Computed values

Hf4CoBi2 in C2/c by HSE03 -> density of states within about 0.4 eV of the Fermi energy 0.573 states/eV per atom
NdIrInAlGa3 in Fmmm by PBEsol (remark: not the ground state) -> crystal density 8.569 g/cc, nearest-neighbor distance averaged over all atoms 2.695 Å, unit-cell parameter a 8.802 Å, b-axis length 8.812 Å, lattice parameter c 13.74 Å, average distance from Ga to its 3 nearest neighbors 2.596 Å
Ge4S2SeTe in Cc, I_Te defect, 1 in 4 by rVV10 -> ΔE_sub 0.09 eV
Au3CuSn4 in P-3m1, neutral V_Au defect (site 4 of 4), 48-atom cell by r2SCAN+SOC -> density of states within about 0.4 eV of the Fermi energy 0.349 states/eV per atom
CoSn2 in I4/mcm by GAM (remark: doubtful: it includes the strain energy of another functional's geometry) -> E_form -0.15 eV/atom
La2BiO2 in I4/mmm, Hf substituting for Bi, 1 in 5 by PBEsol -> density of states within about 0.4 eV of the Fermi energy 0.271 states/eV per atom
Ti4Ir2Co in R-3m, neutral Co_Ir defect, 28-atom cell by PBEsol (remark: doubtful) -> total spin moment ms of the cell 1.765 μB
K2CaSn2S4 in C2/m, (100) slab, 13.0 Å film by WC (remark: doubtful: it includes the strain energy of another functional's geometry) -> surface energy 0.32 J/m²